Computed values

Compound, Space group, Case, Theory, Remark, Result
Ba3NiO4, #167, -, r2SCAN, -, mean atomic volume 18 Å3/atom
PtAg3Au3In5, #156, -, AM05, -, electronic DOS in a window of about ±0.4 eV centered on the Fermi energy 0.400 states/eV per atom
YMnSb2, #129, -, HSE06, doubtful: it includes the strain energy of another functional's geometry, formation energy from the elements -0.7 eV per atom
EuMg2Ag4, #139, -, r2SCAN, -, mean atomic volume 21 Å3/atom
LaGa2, Fd-3m, -, SevenNet-l3i5 (machine-learned potential), -, G_VRH 9.05 GPa; modulus of elasticity (Hill average) 25.79 GPa; elastic stiffness c11 84.80 GPa; elastic stiffness c12 43.43 GPa; elastic stiffness c44 4.81 GPa; Hill-averaged Poisson ratio 0.425
In2Te2S3, #12, -, TASK, -, electron effective mass m* 0.24 m0
FePtCu, #44, ferromagnetic alignment, LDA, -, electronic DOS in a window of about ±0.4 eV centered on the Fermi energy 0.687 states/eV per atom; spin polarization near E_F -42.02 %; largest on-site spin moment 2.735 Bohr magnetons
Rh2NiCuAl4, #38, under an applied pressure of 10 GPa, r2SCAN, -, lattice parameter along the a axis 4.139 angstrom; b-axis length 5.650 angstrom; c 8.364 angstrom; density 7.402 g cm⁻³; average nearest-neighbour interatomic distance 2.489 angstrom; shortest Cu–X distance (X in the first shell) 2.488 angstrom